r2SCAN meta-GGA predicts that a Zn atom (bonded to 4 O; 4.00 Å from the defect) at an O vacancy holding two H (charge 0; as two H on metals; the missing O was bonded to 1 Ga and 3 Zn; nearest metals Zn at 1.6 Å, Ga at 2.0 Å, Zn at 2.2 Å, Zn at 2.3 Å and Ga at 3.3 Å) in amorphous Ga-Zn oxide (Ga:Zn = 1:5) (remark: not checked against measurements; a learned potential made the glass; with the core hole its sign may differ) has a Zn 1s binding energy shift in the initial-state approximation, relative to the Zn mean in the pristine film of -0.40 eV and an initial-state Zn 1s core-level shift (CLS) from the same atom's binding energy in the pristine structure of 0.01 eV. r2SCAN meta-GGA predicts that decohesion at a (111) layer of iron atoms substituting for iridium in iridium [Fm-3m] (1 Fe per 4 primitive in-plane unit cells (planar density 3.91 × 10¹⁴ cm⁻²), electrically neutral cell, cleaved between layers initially 2.22 Å apart, Fe on the relaxed fracture surface) has a QTAIM atomic charge q(Fe) of 0.86 e, a minimum Fe-Ir distance of 2.703 angstrom, a signed perpendicular distance Δz of Fe above the outermost atom of the host of 0.06 angstrom and a magnetic moment on the Fe atom of 3.38 μ_B. r2SCAN meta-GGA predicts that an O atom (bonded to 1 In and 3 Zn; 3.09 Å from the defect) at an O vacancy holding one H (charge -1; as H on metal; the missing O was bonded to 4 Zn; nearest metals Zn at 1.6 Å, Zn at 1.6 Å, Zn at 1.8 Å, Zn at 2.1 Å and Zn at 3.3 Å) in amorphous In-Zn oxide (In:Zn = 1:2) (remark: not checked against measurements; a learned potential made the glass; it may ionize in a larger cell; metals trap two of the electrons, and in HSE06 such forms are almost never as stable as charge +1; without the cell's charged background, about 0.2 eV higher per unit of positive charge; with the core hole its sign may differ) has an O 1s binding energy shift in the initial-state approximation, relative to the O mean in the pristine film of -0.32 eV and an initial-state O 1s core-level shift (CLS) from the same atom's binding energy in the pristine structure of -0.06 eV. ωB97M-V/SMD//B3LYP-D4 gives Sn-O bond breaking by H2O in the water-solvated Sn(OH)3-OSn(OH)3 cluster model of SnO2 (pure-water hydrolysis, 3 explicit water molecules added) (remark: this method missed its lab check; the metal has fewer neighbors than in many solids, so may react far more easily than its film; the metal may hold too few waters; ωB97M-V's barriers on metals are below measured ones; forms with a further bridge, which can be much lower, were left out) an in vacuo electronic energy contribution to the free energy of activation at 25 °C of 28.9 kJ mol⁻¹, a continuum solvation component of the Gibbs free energy barrier at 25 °C of 13.9 kJ mol⁻¹, a contribution of the zero-point energy change to the free energy of activation at 25 °C of 1.4 kJ mol⁻¹ and a -TΔS term in the Gibbs free energy barrier at 25 °C of 5.8 kJ mol⁻¹. r2SCAN meta-GGA predicts that an O atom (bonded to 2 Ga and 1 Zn; to 2 Ga and 2 Zn without the defect; 2.49 Å from the defect) at an O vacancy holding one H (charge +1; as H on metal; the missing O was bonded to 3 Ga; nearest metals Ga at 1.6 Å, Ga at 2.0 Å, Ga at 3.0 Å, Ga at 3.1 Å and Zn at 3.3 Å) in Ga-Zn-O in the amorphous phase (Ga:Zn at. ratio 5:1) (remark: not checked against measurements; a learned potential made the glass; includes a lasting rearrangement of the glass; without the cell's charged background, about 0.2 eV higher per unit of positive charge; with the core hole its sign may differ) has an O 1s binding energy shift in the initial-state approximation, relative to the O mean in the pristine film of -0.47 eV and an initial-state O 1s core-level shift (CLS) from the same atom's binding energy in the pristine structure of -0.40 eV. RPBE on r2SCAN geometries predicts that the recoil ejection of Zn from the surface of hydroxylated wurtzite ZnO(0001), with 5.6 bridging OH per nm² (kick along the outward normal to the Zn atom, which has 4 Zn-O bonds to the surface and lies 2.37 Å below the highest atom, 1.08 nm² cell at 0 K) (remark: not checked against measurements) has an energy required to fully detach neutral Zn without re-optimisation of any atomic positions of 5.80 eV. r2SCAN meta-GGA predicts that interstitial H in amorphous In-Sn oxide (In:Sn = 9:1) (charge -1, with H bonded to In at 1.87 Å, and 2.63 Å from the nearest O) (remark: a learned potential made the glass; this method's wavenumbers just missed their lab check) has a top harmonic frequency among the H vibrations of 1250 cm⁻¹ and a QTAIM charge of H of -0.46 e. r2SCAN meta-GGA predicts that an O atom (bonded to 3 Ga at 1.90 to 1.93 Å) in In-Ga-O in the amorphous phase (In:Ga at. ratio 1:2) (non-defective cell, melt-quench realization 5) (remark: such values missed their lab check; a learned potential made the glass) has a ¹⁷O quadrupolar coupling constant C_Q of 3.82 MHz and an electric field gradient asymmetry parameter of 0.76. r2SCAN meta-GGA predicts that a Si vacancy with added 2 H near the interface of pseudomorphic Si0.75Ge0.25 on Si(001) (3.4 Å from interface 1 on the Si side) (remark: one site in one model; not checked against measurements) has an energy change upon passivation, with atoms supplied by or released as H2 molecules and the Fermi energy at the center of the Si0.75Ge0.25 bandgap (negative when exothermic) of -1.49 eV. DD-PBE0 on HSE06 geometries predicts that Mn on Hf's site in HfSiO4 [I41/amd] (charge +2, spin 5/2, about Cs symmetry, nucleus: O with 1 Si at 1.66 Å, 1 Mn at 1.85 Å and 1 Hf at 2.21 Å, 1.85 Å from the atom with the most spin) (remark: the sign means little, as η is near 1) has a ¹⁷O quadrupolar coupling constant CQ of 5.85 MHz. rev-vdW-DF2//r2SCAN+rVV10 predicts that the etch reaction 1/2 Cu2O(s) + HCl(g) + 2 pyridine(g) → CuCl(py)2(g) + 0.5 H2O(g) (py = pyridine) of bulk solid Cu2O [Pn-3m] (remark: only r2SCAN+rVV10 has a lab check's verdict) has an overall reaction energy per atom removed of -0.85 eV. DD-PBE0 on HSE06 geometries predicts that Ba on Hf's site next to Ba on Hf's site in monoclinic HfO2 [P21/c] (charge -1, spin 1/2, about C1 symmetry, nucleus: O with 1 O at 2.01 Å, 2 Hf at 2.01 to 2.32 Å and 2 Ba at 2.45 to 2.57 Å, part of the defect and with the most spin) (remark: this charge is never the stable one) has a ¹⁷O isotropic hyperfine coupling constant of -66.0 MHz, an anisotropic ¹⁷O hyperfine coupling constant b (A∥ = a + 2b) of -87.0 MHz, a ¹⁷O quadrupolar coupling constant CQ of -8.17 MHz and a site spin magnetisation (Voronoi-cell integration) of 0.531 electrons. a mean-field microkinetic model on rev-vdW-DF2 (worse than guessing on published processes) gives Mo growth on Mo(111) by thermal ALD, half-cycle A: MoO2I2, half-cycle B: B2H6 (doses: 10 Pa for 2 s then 100 Pa for 10 s, with 5 s purges) (remark: this model missed its lab check; a real surface may go on oxidising; saturation is unsure, as dense layers rebuild the surface; no growth of Mo, with solid B6O favoured; that may be false, as this functional puts deposition too far uphill) a net Mo GPC at 100 °C of 0.00 atoms/nm² and a net Mo GPC at 200 °C of 0.00 atoms/nm². HSE06 on r2SCAN geometries predicts that an In atom (bonded to 5 O; 3.66 Å from the defect) at interstitial H (charge -1; as H on metal; nearest metals Zn at 1.7 Å, In at 1.9 Å, Zn at 2.9 Å, Zn at 3.3 Å and Zn at 3.4 Å) in amorphous In-Zn oxide (In:Zn = 1:1) (remark: such values missed their lab check, which had only other elements; a learned potential made the glass; usually not the lowest form at this charge; includes a lasting rearrangement of the glass) has a ¹¹⁵In nuclear quadrupole coupling constant (C_Q) of -214 MHz. transition-state theory on RPBE//r2SCAN+rVV10 predicts that the reaction SiCl4 → SiCl3* + Cl* (dissociative adsorption) on clean (111) surface of Rh (0.99 nm² surface cell) (remark: r2SCAN+rVV10 missed its lab check on barriers; its electronic state is in doubt; r2SCAN+rVV10's magnetism here may be an artefact) has a log rate (base 10, s⁻¹ per free site) with the gas at 1 Torr as the initial state, at 100 °C of -16.2, a log rate (base 10, s⁻¹ per free site) with the gas at 1 Torr as the initial state, at 200 °C of -12.4, a log rate (base 10, s⁻¹ per free site) with the gas at 1 Torr as the initial state, at 300 °C of -9.9 and a log rate (base 10, s⁻¹ per free site) with the gas at 1 Torr as the initial state, at 400 °C of -8.1. r2SCAN+rVV10 gives one HF molecule in borophosphosilicate glass with three B and two P to 14 Si (modelled as Si28B6P4O75) (at one cell's bottleneck, in a ring of 7 Si, 1 B, 3 P and 11 O atoms, centred 2.33 Å from the nearest atom of the undisturbed glass, closest contact H to O 1.65 Å, at the transition state) (remark: the glass is a bond-switching model; for the intact gas, which may also react with the glass) a largest harmonic wavenumber of the guest species with the host immobilized of 3380 cm⁻¹, a 2nd highest guest harmonic frequency in the frozen-host approximation of 850 cm⁻¹, a guest harm. vib. freq. (3rd highest, glass fixed) of 730 cm⁻¹, a harmonic vibrational frequency of the guest's 4th highest mode with the glass atoms frozen of 250 cm⁻¹ and a harmonic vibrational frequency of the guest's 5th highest mode with the glass atoms frozen of 190 cm⁻¹. HSE06 hybrid DFT predicts that Cr on Ti's site in tetragonal SrTiO3 [I4/mcm] (charge +1, spin 1/2, about C1 symmetry, nucleus: Sr with 12 O at 2.65 to 2.95 Å, 3.31 Å from the atom with the most spin) (remark: some of the distortion may be the host's own; the isotropic part lacks core polarization) has a principal HFCC A(⁸⁷Sr), smallest in magnitude of -0.17 MHz, a principal HFCC A(⁸⁷Sr), intermediate in magnitude of -0.20 MHz and a largest-magnitude principal value of the ⁸⁷Sr hyperfine tensor of -0.58 MHz. harmonic transition-state theory on rev-vdW-DF2 predicts that the reaction Ni(EtCp)2* → Ni(EtCp)* + (EtCp)* on Al/Ni-terminated NiAl(110) precovered with 11.0 H per nm² (1.64 nm² cell) (remark: this method missed its lab check on clean surfaces' barriers; any barrier to entering the layer is left out; may be too fast, as any rise to the separated fragments isn't counted) has a log10 of the probability of reaction per impinging gas molecule at 300 °C, provided the layer does not block it of -4.6. RPBE predicts that a regular Si-O bond near the interface of amorphous Al2O3 on amorphous SiO2 (0.4 Å into the amorphous Al2O3 from interface 1, total charge 0, reaction: Si-O + H2 → Si-H + H-O) (remark: one path at one site in one model; more than one step, with one saddle converged; not checked against measurements) has a forward activation energy of 2.71 eV and an activation energy for the reverse reaction, Ea,r of 2.09 eV. rev-vdW-DF2//r2SCAN+rVV10 predicts that the hydroxylated MgO(111) surface (13.1 bridging OH per nm²) after substitution of 9.8 OH per nm² with F (0.92 nm² surface cell) has an E_vac(modified) − E_vac(unmodified), each relative to the potential deep in the slab of 2.86 eV. optB86b-vdW gives a bilayer of GaSe-type GaInS2 (S-Ga-In-S from the bottom) sliding from AbbA BccB to AbbA CaaC stacking (site letters run upward through the stack, cations lowercase and anions uppercase) (remark: not checked against measurements; this method probably binds layers somewhat too strongly) an interlayer binding energy (in AbbA BccB stacking) of 19.26 meV/Å², a sliding barrier (out of AbbA BccB stacking) of 17.98 meV per unit cell, a sliding barrier per area (out of AbbA BccB stacking) of 1.497 meV/Å² and a sliding barrier (out of AbbA CaaC stacking) of 14.05 meV per unit cell. harmonic transition-state theory on RPBE//rev-vdW-DF2 gives the elementary step NH3(ads) + Cl(ads) → NH2(ads) + HCl(ads) on η2-CuAl(001) (Al/Cu termination, axes b < c < a) (remark: a lower minimum lies just before the saddle) a log10 of the forward rate coefficient in s⁻¹ per surface site at 200 °C, for unit coverages of the reactants of -5.7, a log10 of the forward rate coefficient in s⁻¹ per surface site at 300 °C, for unit coverages of the reactants of -2.5 and a log10 of the forward rate coefficient in s⁻¹ per surface site at 400 °C, for unit coverages of the reactants of -0.3. r2SCAN meta-GGA gives the C-H complex (off-center substitutional C at the Ni site, interstitial H) in nickel monosilicide [Pnma] (MnP-type, 96 sites, 3.95 Å separation, no host atom shared as a neighbour, C surrounded by 4 Si and 1 Ni, H by 3 Ni and 1 Si) (remark: not checked against measurements; may include binding to the vacancy beside C; the interaction reaches far, so further shells and periodic images may matter) a binding energy (positive for attraction) of 0.133 eV. HSE06 on r2SCAN geometries gives S-doped cubic BN (F-43m) with 1.56% of the N sites substituted (1.3×10²¹ cm⁻³) (periodic dopants in the neutral charge state, lattice vectors of the r2SCAN-relaxed undoped host, spin-orbit effects omitted) (remark: not checked against measurements) an EF − EC (undoped host with the same number of electrons in jellium) of 0.505 eV.